{"compound": "MgZnTe2(110)", "space_group": "I-42d, #122", "system": "slab thickness = 20.0 Å", "method": "HSE06 hybrid DFT", "ionization energy [eV]": 6.02}
{"compound": "ZrNiGe half-Heusler(110)", "system": "slab thickness = 8.2 Å", "method": "DFT (PBEsol)", "ionization energy [eV]": 3.82}
{"compound": "AlSiO3(10-10)", "space_group": "P-31m, #162", "system": "slab thickness = 12.3 Å", "method": "HSE06 hybrid DFT", "ionization energy [eV]": 6.69}
{"compound": "Na6OTe2(10-10)", "space_group": "P-3m1, #164", "system": "slab thickness = 17.6 Å", "method": "MS0", "ionization energy [eV]": 4.62}
{"compound": "Ca2CdO3(001)", "space_group": "Immm, #71", "system": "slab thickness = 10.0 Å", "method": "r2SCAN meta-GGA", "ionization energy [eV]": 3.51}
{"compound": "CdZn2Se3(10-10)", "space_group": "P31m, #157", "system": "slab thickness = 6.1 Å", "method": "HSE12s+SOC", "ionization energy [eV]": 6.31}
{"compound": "ZrTi2Sn2Se10", "space_group": "C2/m, #12", "system": "2D slab, 2 ML", "method": "rev-vdW-DF2", "ionization energy [eV]": 5.70}
{"compound": "GeO", "space_group": "Pmn21", "system": "sheet, 4 layers", "method": "TASK", "ionization energy [eV]": 5.17}
{"compound": "Sc4OsCl4(001)", "space_group": "C2/c, #15", "system": "slab thickness = 12.1 Å", "method": "r2SCAN meta-GGA", "ionization energy [eV]": 3.37}
{"compound": "CaNi2O5(100)", "space_group": "Pmmn, #59", "system": "slab thickness = 3.6 Å", "method": "r2SCAN meta-GGA", "ionization energy [eV]": 5.54}
{"compound": "MgCdS2(010)", "space_group": "Pmmn, #59", "system": "slab thickness = 13.2 Å", "method": "WC", "ionization energy [eV]": 5.21}
{"compound": "La5PSb4", "space_group": "I4/mmm", "system": "(100) surface, 9.0 Å film", "method": "r2SCAN+D4", "ionization energy [eV]": 3.53}
{"compound": "RbLiCl2(100)", "space_group": "Cmcm, #63", "system": "slab thickness = 10.2 Å", "method": "r2SCAN meta-GGA", "ionization energy [eV]": 6.57}
{"compound": "Cs2PbCl2Br2(100)", "space_group": "I4/mmm, #139", "system": "slab thickness = 5.6 Å", "method": "r2SCAN meta-GGA", "ionization energy [eV]": 5.73}
{"compound": "At2Br", "system": "I substituting for Br in a sheet, 1 in 12", "method": "optB88-vdW", "remark": "doubtful", "ionization energy [eV]": 6.13}
{"compound": "orthorhombic BaCu2Se2(010)", "system": "slab thickness = 8.3 Å", "method": "DFT (PBEsol)", "ionization energy [eV]": 3.75}
{"compound": "Ga4SiO8(001)", "space_group": "C2/m, #12", "system": "slab thickness = 15.1 Å", "method": "BEEF-vdW", "ionization energy [eV]": 6.90}
{"compound": "PdS", "space_group": "P42/mmc", "system": "(101) surface, 9.1 Å film", "method": "DFT (PBEsol)", "ionization energy [eV]": 5.52}
{"compound": "BaSrZnP2(100)", "space_group": "Cmc21, #36", "system": "slab thickness = 4.2 Å", "method": "DFT (PBEsol)", "ionization energy [eV]": 2.48}
{"compound": "alpha-cristobalite GeO2(101)", "system": "slab thickness = 4.1 Å", "method": "DFT (PBEsol)", "ionization energy [eV]": 8.35}
{"compound": "Ca2CdAsSb(100)", "space_group": "Cmc21, #36", "system": "slab thickness = 8.8 Å", "method": "TASK", "ionization energy [eV]": 3.51}
{"compound": "Cd2P3I(010)", "space_group": "C2/c, #15", "system": "slab thickness = 13.9 Å", "method": "DFT (PBEsol)", "ionization energy [eV]": 4.55}
{"compound": "ScPS4", "system": "titanium substituting for scandium in a sheet, 1 of 6 replaced", "method": "HSE06 hybrid DFT", "ionization energy [eV]": 6.63}
{"compound": "InAlTe3(001)", "space_group": "P21/c, #14", "system": "slab thickness = 11.1 Å", "method": "HSE06 hybrid DFT", "ionization energy [eV]": 5.70}